DFT results

wurtzite ZnO, complex of Sn incorporated on the Zn sublattice and a Zn monovacancy, charge +1, spin 1/2, about C1 symmetry, nucleus: Zn with 4 O at 1.97 to 1.98 Å, 3.55 Å from the atom with the most spin
functional: PBEsol on HSE06 geometries
remark: the isotropic part lacks core polarization
isotropic hyperfine coupling constant of ⁶⁷Zn: -3.64 MHz
b(⁶⁷Zn) (hyperfine convention A∥ = a + 2b): -0.59 MHz

indium gallium zinc oxide (InGaZnO₄) in P2/m, complex of Al incorporated on the Ga sublattice and a Zn monovacancy, Ga and Zn ordered in rows, charge -1, spin 1/2, about C1 symmetry, nucleus: Zn with 4 O at 1.97 to 1.99 Å, 1.99 Å from the atom with the most spin
functional: HSE06
remark: this charge is never the stable one; the isotropic part lacks core polarization
isotropic hyperfine coupling constant of ⁶⁷Zn: -15.9 MHz
b(⁶⁷Zn) (hyperfine convention A∥ = a + 2b): -1.17 MHz